DFT results

crystal & space group & theory & result \\
\hline
Tl2CrBr4 & P4/mmm & r2SCAN+U+rVV10 & spin polarisation of a current along its best direction 0.0 %; largest altermagnetic splitting 0.00 eV; mean altermagnetic splitting 0.000 eV \\
double perovskite IrLa2LiO6 & - & r2SCAN & spin polarisation of a current along its best direction 0.0 %; largest altermagnetic splitting 0.00 eV; mean altermagnetic splitting 0.000 eV; lead of the best altermagnetic order over the best other -20.9 meV per magnetic atom \\
FMnO & P4_12_12 & r2SCAN+U & spin polarisation of a current along its best direction 0.0 %; largest altermagnetic splitting 0.00 eV; mean altermagnetic splitting 0.000 eV; lead of the best altermagnetic order over the best other -25.2 meV per magnetic atom \\
Cl2Cr & Pnnm & r2SCAN+U+rVV10 & spin polarisation of a current along its best direction 0.0 %; largest altermagnetic splitting 0.00 eV; mean altermagnetic splitting 0.000 eV; lead of the best altermagnetic order over the best other -10.5 meV per magnetic atom \\
Li2MnOSe & P4/mbm & r2SCAN & spin polarisation of a current along its best direction 0.0 %; largest altermagnetic splitting 0.00 eV; mean altermagnetic splitting 0.000 eV; lead of the best altermagnetic order over the best other -98.2 meV per magnetic atom \\
VClF2 & C2/c & r2SCAN+U & spin polarisation of a current along its best direction 0.0 %; largest altermagnetic splitting 0.00 eV; mean altermagnetic splitting 0.000 eV \\
TlMnF4 & C2/c & r2SCAN+U & spin polarisation of a current along its best direction 0.0 %; largest altermagnetic splitting 0.00 eV; mean altermagnetic splitting 0.000 eV; lead of the best altermagnetic order over the best other -17.9 meV per magnetic atom \\
Cl4Li2V & Imma & r2SCAN+U & spin polarisation of a current along its best direction 0.0 %; largest altermagnetic splitting 0.00 eV; mean altermagnetic splitting 0.000 eV; lead of the best altermagnetic order over the best other -0.6 meV per magnetic atom \\
BNNi2O6 & R32 & r2SCAN+U & spin polarisation of a current along its best direction 0.0 %; largest altermagnetic splitting 0.00 eV; mean altermagnetic splitting 0.000 eV; lead of the best altermagnetic order over the best other -1.8 meV per magnetic atom \\
clinopyroxene FeMgO6Si2 & C2/c & r2SCAN+U & spin polarisation of a current along its best direction 0.0 %; largest altermagnetic splitting 0.00 eV; mean altermagnetic splitting 0.000 eV \\
FeH2MnO4 & P2_1 & r2SCAN+U & spin polarisation of a current along its best direction 0.0 %; largest altermagnetic splitting 0.00 eV; mean altermagnetic splitting 0.000 eV; lead of the best altermagnetic order over the best other -31.2 meV per magnetic atom \\
O5Sc2W & C2/c & r2SCAN+U & spin polarisation of a current along its best direction 0.0 %; largest altermagnetic splitting 0.00 eV; mean altermagnetic splitting 0.000 eV; lead of the best altermagnetic order over the best other -9.7 meV per magnetic atom \\
Br6FeIr & P-31c & r2SCAN+U+rVV10 & spin polarisation of a current along its best direction 0.0 %; largest altermagnetic splitting 0.00 eV; mean altermagnetic splitting 0.000 eV \\
La2LiO6Ru & P2_1/c & r2SCAN & spin polarisation of a current along its best direction 0.0 %; largest altermagnetic splitting 0.00 eV; mean altermagnetic splitting 0.000 eV; lead of the best altermagnetic order over the best other -2.0 meV per magnetic atom \\
FeMnN3Si & P2_1 & r2SCAN & spin polarisation of a current along its best direction 0.0 %; largest altermagnetic splitting 0.00 eV; mean altermagnetic splitting 0.000 eV; lead of the best altermagnetic order over the best other -27.6 meV per magnetic atom \\
Cl6Na3V & P2_1/c & r2SCAN+U & spin polarisation of a current along its best direction 0.0 %; largest altermagnetic splitting 0.00 eV; mean altermagnetic splitting 0.000 eV; lead of the best altermagnetic order over the best other -0.5 meV per magnetic atom \\